Simulation summary

Calculations on a free-standing [110] NW (diameter 0.64 nm) of cubic AlMo₃ (space group Pm3̄n, #223) (15 atoms per unit cell, composition Al₄Mo₁₁) with r2SCAN (remark: another spin state competes) yield a DOS at E_F of 0.792 states/(eV atom). With rev-vdW-DF2, we obtain for the reaction SiH2Cl2* → SiH2Cl* + Cl* on Si-terminated Mo3Si(110) precovered with 8.9 Cl per nm² (1.35 nm² cell) (remark: the layer rearranges into a higher form than its reference, and a lower one may exist; DFT didn't follow the whole path) a length of the breaking Cl-Si bond in the transition state of 2.53 Å, a magnitude of the imaginary frequency at the transition state in the rigid-slab approximation of 175 1/cm, a net atomic Bader charges summed over the adsorbate in the transition state of -0.34 e and a ZPE difference between transition state and initial state of -0.02 eV. With rev-vdW-DF2, we obtain for adsorbed CH₂C(O)CCO on Ir(211) with preadsorbed O at 3.7 atoms/nm² (supercell area of 1.09 nm²) a shortest C-Ir distance (adsorbate C, surface Ir) of 2.06 Å, a shortest O-Ir distance (adsorbate O, surface Ir) of 2.04 Å, an intra-adsorbate C–H bond length of 1.09 Å, a longest carbon-carbon bond length in the adsorbate of 1.50 Å and a longest C–O bond in the adsorbed species of 1.32 Å. Calculations on Al- and V-codoped o-ZrO₂ (Pca2₁), Al at 3.12% and V at 3.12% of the cation sublattice (0 GPa, one Zr₃₀AlVO₆₄ quasirandom supercell, spatially uniform +P to −P switching, cross-plane oxygen motion through Pbcm) with r2SCAN+rVV10 (remark: this method missed its lab check; real films switch at far lower fields) yield an intrinsic coercive field from max. dE/dP along the path, forward switching of 12.7 MV/cm and an ideal coercive field from the steepest point of the switching energy profile, backward of 13.4 MV/cm. Calculations on the (Ge_Zr + Mg_Zr) complex in monoclinic ZrO₂ (space group P2₁/c, #14) (charge -1, spin 1/2, about C1 symmetry, nucleus: Zr with 7 O at 2.05 to 2.31 Å, 3.64 Å from the atom with the most spin) with PBEsol on HSE06 geometries (remark: this charge is never the stable one) yield a quadrupolar coupling constant of ⁹¹Zr of -30.3 MHz and a N↑ − N↓ in the atom's Voronoi cell of 0.002 electrons. With DD-PBE0 on HSE06 geometries, we obtain for the (F_O + Sr_Hf) complex in ordered Hf₀.₅Zr₀.₅O₂ (space group Pc, #7) (polar orthorhombic phase, Hf and Zr in alternate (001) planes, charge 0, spin 1/2, on the O site with 2 Hf and 1 Zr at a mean 2.11 Å, about C1 symmetry, nucleus: Zr with 7 O at 2.06 to 2.21 Å, 3.18 Å from the atom with the most spin) (remark: this charge is never the stable one; the defect's images may have set the spin's place; the isotropic part is numerically unsure by about 3 MHz; the isotropic part lacks core polarization) a ⁹¹Zr Fermi contact term A_iso of 5.75 MHz. Calculations on P on Si's site next to S on O's site in α-quartz SiO2 (space group P3221) (in its lowest form at each charge) with DD-r2SCAN (remark: the pair may not be bound; the supercell may bias an open shell's anisotropy; not checked against measurements) yield a minimum eigenvalue of the elastic dipole tensor P(q = +2), electron chemical potential at the VBM (positive for a defect that expands the host) of -3.5 eV, a middle eigenvalue of the elastic dipole tensor, charge state +2, E_F at the valence band maximum (positive for lattice expansion) of -1.6 eV and a maximum principal elastic dipole, charge +2, E_F − E_VBM = 0 (positive for expansion) of 5.0 eV. Calculations on N on O's site next to O on N's site in Si2N2O (space group Cmc21) (charge +1, spin 1/2, about C1 symmetry, nucleus: N with 3 Si at 1.71 to 1.73 Å, 2.76 Å from the atom with the most spin) with HSE06 yield a p-orbital spin population in the atom's PAW sphere of 0.024 electrons. With HSE06-D3(BJ)//r2SCAN+rVV10, we obtain for the reaction N-AlEt2* + NH2 → N-AlEt(CH2CH2)* + NH3 (hydrogen abstraction by a radical; following N-H* + AlEt3 → N-AlEt2* + C2H6; the grafted Al is bonded to one N and one NH2 of the surface) on (NH₂ + H)/AlN(101̄0) at a coverage of one NH₂ on each surface Al and one H on each surface N (cell area 0.93 nm²) (remark: not checked against measurements; no other adsorption site was searched) a reactant adsorption energy (negative if bound) of -0.36 eV. With PBEsol (partly with r2SCAN force constants) + T-matrix and Boltzmann transport, we obtain for W on Al's site in AlSb (space group F-43m) (charge +1, 2 unpaired electrons, no free-carrier scattering, 1e20 defects/cm³, 300 K, relaxation-time approximation) (remark: the same calculation in r2SCAN missed its lab check on dopants that give free carriers; the defect's scattering is probably a little low; leaves out scattering by the defect's spin or reorientation) a cut-off frequency below which phonon modes account for 50% of the lattice heat conduction of 0.98 THz and a Λ_ph at 50% cumulative κ_ph of 250 nm. Calculations on the reaction SiH3SiH2SiH2* → SiH2SiH2* + SiH3* on Co/Si-terminated CoSi2(110) with r2SCAN+rVV10//rev-vdW-DF2 (remark: the same calculation in rev-vdW-DF2 missed its lab check; a bond is so stretched that an adsorbate may be little more than its pieces; the barrier may be far too high, as the path may not begin at the reactant's lowest pose; no saddle, as the path falls straight to the products) yield a peak energy of the proposed reaction pathway with respect to the adsorbed reactant of 0.39 eV. With r2SCAN, we obtain for C trapped at a vacancy of Pd in Pd2Si (space group P-62m) (the lowest of the inequivalent Pd sites, C next to 2 Si and 2 Pd) (remark: not checked against measurements) a binding energy E_b between the vacancy and the C interstitial (zero-point vibrations omitted, positive if binding is favourable) of 0.24 eV and an E_b of interstitial C to the vacancy (with ZPE, E_b > 0 for attraction) of 0.24 eV.